Calculated properties

- defect pyrochlore CaTiO₃, SG I4̄2d, σij = 0: r2SCAN+rVV10 (remark: not checked against measurements; the defect-pyrochlore cell's phonons weren't tested) smallest unit-cell parameter 9.994 angstrom, second-largest lattice parameter 9.994 angstrom, longest unit-cell edge 10.000 angstrom, volume per formula unit 62.43 Å³, maximum displacement from an ideal lattice site 0.19 angstrom